DFT results

- TiN(111), with a full layer of O in the places of the next N, and H on one O in three, carrying the product of O-H* + CoCp2 → O-Co(C5H5)* + CpH, H2 adsorbed, 0.93 nm² cell: transition-state theory on r2SCAN+rVV10 (remark: not checked against measurements; the precursor's own reaction is doubtful) activation energy for molecular desorption from the Arrhenius equation at 250 °C 0.00 eV, log10 of the pre-exponential factor for molecular desorption in s⁻¹ at 250 °C 12.7, common logarithm of k_des in s⁻¹ for the molecularly adsorbed species leaving intact at 150 °C 12.6, common logarithm of k_des in s⁻¹ for the molecularly adsorbed species leaving intact at 250 °C 12.7, common logarithm of k_des in s⁻¹ for the molecularly adsorbed species leaving intact at 350 °C 12.7, common logarithm of k_des in s⁻¹ for the molecularly adsorbed species leaving intact at 450 °C 12.6
- a-HfO2 (6.7 OH/nm²), reaction O-H* + Hf(OiPr)4 → O-Hf(OiPr)3* + iPrOH (Hf(OiPr)4 = tetraisopropoxohafnium) at a full inhibitor layer of (dimethylamino)trimethylsilane (bound by SiMe3(NMe2) + H* → SiC3H9* + C2H7N; 2.5 per nm²), 1.19 nm² cell, gas at 10 Pa: transition-state theory on ωB97M-V//r2SCAN+rVV10 (remark: not checked against measurements; a surface atom is drawn up, over an unknown barrier; crowded by its periodic images; from a constrained structure, not a true saddle; one patch of a glass that a learned potential made; the top may be a constrained point on the way into the layer; with estimated vibrations) log10 of the site-normalised net rate (s⁻¹) at 150 °C, parallel reactions not considered -6.4, log10 of the site-normalised net rate (s⁻¹) at 250 °C, parallel reactions not considered -6.0, log10 of the site-normalised net rate (s⁻¹) at 350 °C, parallel reactions not considered -5.7